Simulation summary

r2SCAN+rVV10 with HSE06 band edges predicts that an orthorhombic AlGaN2(010) [wurtzite (10-10)]/monoclinic As2Te3(100) stack has a band offset VBM(film) − VBM(substrate) of -1.46 eV and a band offset CBM(film) − CBM(substrate) of 2.26 eV.

r2SCAN+rVV10 with HSE06 band edges gives Pnma GdAlO3(001) on P3221 SiO2(10-10) (remark: 4f levels left out) a band offset VBM(film) − VBM(substrate) of 1.51 eV and a band offset CBM(film) − CBM(substrate) of 0.484 eV.

r2SCAN+rVV10 with HSE06 band edges gives F-43m BAs(110) on Fm-3m NaF(100) a band offset VBM(film) − VBM(substrate) of 3.48 eV and a band offset CBM(film) − CBM(substrate) of -3.60 eV.

r2SCAN+rVV10 with HSE06 band edges predicts that a rhombohedral MoS2(0001)/hexagonal WSe2(0001) stack, lattice match 2 has a band offset VBM(film) − VBM(substrate) of -0.546 eV and a band offset CBM(film) − CBM(substrate) of -0.551 eV. Experimentally, the interface of WSe2 with MoS2 has a valence band offset of 0.83 eV (WSe2's edge is the higher, monolayer heterobilayer with finite twist angle, at K, micro-XPS with STM/STS) and a conduction band offset of 0.76 eV (WSe2's edge is the higher, stacked monolayer heterobilayer).

r2SCAN+rVV10 with HSE06 band edges gives P63/m Si3N4(0001) on P-3m1 MgCl2(0001) a band offset VBM(film) − VBM(substrate) of 2.91 eV and a band offset CBM(film) − CBM(substrate) of 1.70 eV.

r2SCAN+rVV10 with HSE06 band edges predicts that an orthorhombic CsS(101)/cubic InAs(110) stack has a band offset VBM(film) − VBM(substrate) of -1.60 eV and a band offset CBM(film) − CBM(substrate) of 0.813 eV.

r2SCAN+rVV10 with HSE06 band edges predicts that a perovskite SrBiO3(011)/6H SiC(0001)A stack, lattice match 2 has a band offset VBM(film) − VBM(substrate) of 0.424 eV and a band offset CBM(film) − CBM(substrate) of -1.40 eV.

r2SCAN+rVV10 with HSE06 band edges gives Fm-3m Rb2PbCl6(111) on Pmn21 Cu2MgSiS4(010) a band offset VBM(film) − VBM(substrate) of -1.41 eV and a band offset CBM(film) − CBM(substrate) of -2.24 eV.

r2SCAN+rVV10 with HSE06 band edges predicts that Pm-3m BaSnO3(110) on Pnma ScAlO3(100) has a band offset VBM(film) − VBM(substrate) of 0.436 eV and a band offset CBM(film) − CBM(substrate) of -3.51 eV.

r2SCAN+rVV10 with HSE06 band edges gives P-3m1 La2O3(01-11) on Pna21 CdP2(100) a band offset VBM(film) − VBM(substrate) of -2.15 eV and a band offset CBM(film) − CBM(substrate) of 1.00 eV.

r2SCAN+rVV10 with HSE06 band edges predicts that a rhombohedral KHoS2(10-14)/monoclinic ZrS3(001) stack (remark: 4f levels left out) has a band offset VBM(film) − VBM(substrate) of 0.991 eV and a band offset CBM(film) − CBM(substrate) of 2.21 eV.

r2SCAN+rVV10 with HSE06 band edges predicts that a SiO2(100) (P41212)/orthorhombic In4Se3(010) stack has a band offset VBM(film) − VBM(substrate) of -3.53 eV and a band offset CBM(film) − CBM(substrate) of 3.40 eV.